Simulation summary

α-cristobalite SiO<sub>2</sub>(101) surface with 4.9 single silanol groups/nm², reaction Ga-O-H* + SiH(NMe2)3 → Ga-O-SiH(NMe2)2* + HNMe2 (next cycle's ligand exchange; following O-H* + GaMe3 → O-GaMe2* + CH4 and then O-GaMe2* + H2O → O-GaMe(OH)* + CH4 and then O-GaMe(OH)* + H2O → O-Ga(OH)2* + CH4; the grafted Ga is bonded to one O and one OH of the surface), A<sub>cell</sub> = 1.63 nm² / r²SCAN+rVV10 (remark: the starting surface has a lower form) / new Si-O bond length in the product: 1.63 Å